DFT results

Task: estimate the r²SCAN ΔSCF on r²SCAN+rVV10 geometries result for an N atom (bonded to 2 C and Ta) of intact adsorbed Ta(NtBu)(NEt2)3 on TiSi2(001) (Strukturbericht C54, clean surface) (coverage 0.64 × 10¹⁴ cm⁻²) (remark: its lab check passed, but had no case like this; the thin slab distorts; the surface is metastable, as it has a lower form; partly dissociated, with a bond stretched by over 18%; at best metastable, as a reacted form is lower; a bond of the surface opens; a charge-transfer final state, so the main line may lie higher).
Answer: binding energy of the N 1s photoemission line (zero at the Fermi level, calibrated using one measured line) 397.97 eV

Task: estimate the HSE06 ΔSCF result for an added N atom (bonded to 1 Ga at 1.93 Å, 1 Al at 1.95 Å and 2 In at 2.14 to 2.29 Å; 0.6 Å into the amorphous InGaZnO4 from the interface) at an O vacancy with 2 N in place of 2 O beside it (charge 0; 0.6 Å into the amorphous InGaZnO4 from the interface) in a stack of a-Al2O3 on a-InGaZnO4 (remark: atoms' shifts narrowly missed their lab check; one small model of the interface; includes a wider rearrangement of the stack).
Answer: N 1s peak position (binding energy, amorphous InGaZnO4 VBM at zero, calibrated to one experimental peak) 393.72 eV

Task: estimate the PBEsol ΔSCF on r²SCAN+rVV10 geometries result for an N atom (bonded to 2 C and Ta, and to Ta of the surface; N-C 1.47 Å, N-Ta 2.49 Å, N-surface Ta 2.23 Å) of intact adsorbed Ta(NMe2)5 on clean, distorted cubic TaN(100) surface (coverage 0.65 × 10¹⁴ cm⁻²) (remark: its lab check passed, but had no case like this; the thin slab distorts; the surface is metastable, as it has a lower form; partly dissociated, with a bond stretched by over 18%; the slab is probably too thin, so it may be 0.4 eV off).
Answer: binding energy of the N 1s photoemission line (zero at the Fermi level, calibrated using one measured line) 398.92 eV and N 1s CLS relative to the substrate component 0.29 eV

Q: What does PBEsol ΔSCF on r²SCAN+rVV10 geometries give for a surface N atom (bonded to 5 Ti, and to Ti of the adsorbate; 0.1 Å above the adsorbate-free surface's top heavy atom) beside the adsorbed product of the step TiCl4 → TiCl3* + Cl* on bare TiN(100) (coverage 0.86 per nm²) (remark: its lab check passed, but had no case like this; not fully relaxed in its magnetic state; the product may have lower forms)?
A: The binding energy of the N 1s photoemission line (zero at the Fermi level, calibrated using one measured line) is 397.69 eV and the N 1s CLS relative to the substrate component is 0.25 eV.